## NH₄Na₂I₃ in Imm2, ion: Na, by: vacancy
the learned potential PET-MAD (on structures that it relaxed and DFT didn't) results
Na vacancy migration barrier from a machine-learned potential: 0.19 eV